Simulation summary

We ran HSE06@PBE on the (0 1 0) cotunnite-type CaH2 surface (5.4-Å-thick slab) and found that its valence band maximum below the vacuum level is 5.16 eV. We ran r²SCAN+D3(BJ) on a sheet of Sn3Se4S2 (P-1) (1 layer) and found that its valence band maximum below the vacuum level is 6.54 eV. When the (11-20) trigonal InGaNAs surface (P3m1, No. 156) (3.7-Å-thick slab) is calculated with DFT (r2SCAN), the valence band maximum below the vacuum level is 5.39 eV. We ran PBE+D3(BJ) on the (110) surface of Li3As (Fm-3m) (15.2 Å film) and found that its valence band maximum below the vacuum level is 3.96 eV. When the (0 1 0) monoclinic ordered GeS0.5Te0.5 surface (Cm, No. 8) (8.1-Å-thick slab) is calculated with DFT-PBE, the valence band maximum below the vacuum level is 4.94 eV. We ran HSE06@PBE on the (1 0 0) tetragonal Mg3H2Cl4 surface (I4/mmm, No. 139) (10.9-Å-thick slab) and found that its valence band maximum below the vacuum level is 8.31 eV. We ran DFT-PBEsol on a 2D slab of ordered PdTe0.5SeS0.5 (remark: doubtful) and found that its valence band maximum below the vacuum level is 5.16 eV. When the (0 0 1) surface of low cristobalite (SiO2) (7.0-Å-thick slab) is calculated with PBE+D3, the valence band maximum below the vacuum level is 8.06 eV. In the lab, SiO2 (amorphous) shows an ionisation energy of 9.4 eV. When the (10-10) w-AlN surface (10.8-Å-thick slab) is calculated with DFT (r2SCAN), the valence band maximum below the vacuum level is 5.86 eV. Measurements on AlN (P63mc) find an ionisation energy of 9.5 eV (air-exposed epitaxial film, unchanged after sputter and anneal, synchrotron ARUPS). When the (0 0 1) B1 CaTe surface (9.4-Å-thick slab) is calculated with WC, the valence band maximum below the vacuum level is 4.53 eV. We ran MS2 on a 2D slab of Al4TeSeO2 (remark: doubtful) and found that its valence band maximum below the vacuum level is 4.13 eV. We ran DFT-PBE on the (1 0 0) orthorhombic GeHfO4 surface (Cmmm, No. 65) (9.8-Å-thick slab) and found that its valence band maximum below the vacuum level is 7.64 eV. When a sheet of W2SSe3 (P2/m) (2 layers) is calculated with HSE06@PBE, the valence band maximum below the vacuum level is 5.42 eV. When the (1 1 0) tetragonal LiGaS2 surface (I-42d, No. 122) (4.0-Å-thick slab) is calculated with HSE06@PBE, the valence band maximum below the vacuum level is 7.14 eV. We ran PBE0@PBE on a 2D slab of monoclinic ordered Sb2Se0.5S2.5 (Cm, No. 8) (number of layers: 3) (remark: doubtful) and found that its valence band maximum below the vacuum level is 5.44 eV. When a (110) slab of ZnS (roughly 10 Å in thickness, outermost S sites occupied by Se) is calculated with DFT-PBE, the valence band maximum below the vacuum level is 5.67 eV.